clean Cu(111), surface Cu atom (bonded to 9 Cu, and to C of the adsorbate; 0.1 Å above the adsorbate-free surface's top heavy atom; one of 3 alike) beside the adsorbed product of the step Mo(CO)6 → Mo(CO)5* + CO*, surface coverage 1.14 nm⁻² by RPBE ΔSCF on r2SCAN+rVV10 geometries (remark: its lab check passed, but had no case like this; the product may have lower forms) => binding energy of the Cu 2p3/2 photoemission line (zero at the Fermi level, calibrated using one measured line) 933.00 eV, copper 2p3/2 core-electron binding energy shift (ΔCEBE) from the same level in the substrate 0.19 eV